When a V adatom on Pt(111) is calculated with r²SCAN+rVV10 (remark: functionals disagree on its spin), the minimum adatom–Pt distance at the TS of the lowest-barrier hop is 2.27 angstrom, the zTS − z_top(clean) for the lowest-barrier hop is 1.65 angstrom, the QTAIM (Bader) charge at the saddle point of the lowest-barrier hop is 1.19 e and the abs(ms) of the adatom from Hirshfeld partitioning, saddle point of the lowest-barrier hop is 1.84 μ_B.